Al [P31m], Pb substituting for Al (site 1 of 4), 1 in 54; PBEsol; lattice parameter a: 7.808 Å; unit-cell edge length c: 2.877 Å; average distance from the impurity site to the 11 nearest atoms: 2.961 Å; volume change per atom: 1.907 %
monoclinic lanthanum orthophosphate, neutral v_La, 24-atom supercell, referenced to the pure elements; HSE06 (remark: doubtful: it includes the strain energy of another functional's geometry); E_f: 16.68 eV
V2AlC MAX phase [P63/mmc], Ge substituting for Al, 1 in 8; r2SCAN; electronic DOS in a window of about ±0.4 eV centered on the Fermi energy: 0.537 states/eV per atom
Cr5Al6 [Immm]; MACE-MPA-0 (machine-learned potential) (remark: not the ground state); ΔH_f: 0.02 eV per atom
NiBi2F8, isolated sheet; LDA+U; conduction band minimum below the vacuum level: 5.26 eV
B2 VRu [Pm-3m], Mn substituting for V, 6.25% Mn; TM; spin polarisation near the Fermi level: 30.06 %; net spin magnetization integrated over the cell: 12.07 Bohr magnetons; max. atomic spin moment m_s: 3.544 Bohr magnetons
SrAgCu (100) [I-4m2], 6.4 Å thick film; r2SCAN; specific surface energy: 0.82 J m-2
InGa4P4As [Imm2]; HSE06; computed largest energy gap near the Fermi level: 1.889 eV; computed highest occupied to lowest unoccupied eigenvalue gap: 1.889 eV
BaCu2Sb2 (100) [P4/nmm], 9.3 Å thick film; LDA; electronic DOS in a window of about ±0.2 eV centered on the Fermi energy: 0.441 states/eV per atom
Fe3Al2B2 [Cmmm]; HISS; computed electronic band gap: 0.00 eV
Ti3Zn2O [P4_132], Cu_Zn, substituted fraction x = 1/8; vdW-DF2 (remark: doubtful: it includes the strain energy of another functional's geometry); substitutional energy: 0.17 eV
YCoRuGe2 [I-4m2]; r2SCAN; electronic DOS in a window of about ±0.4 eV centered on the Fermi energy: 0.441 states/eV per atom
PdAu2Al6 (001) [Immm], 12.6 Å thick film; HSE06 (remark: doubtful: it includes the strain energy of another functional's geometry); specific surface energy: 1.26 J m-2
FeCoSn4 (100) [I422], 6.3 Å thick film; PBEsol; net magnetic moment μ: 0.29 μB per atom
IrCuZnGa, slab model of the (100) surface, ≈10-Å-thick layer; LDA; electronic DOS in a window of about ±0.2 eV centered on the Fermi energy: 0.341 states/eV per atom
Ir3Rh5 [P4/mmm]; r2SCAN; ΔH_f: -0.02 eV per atom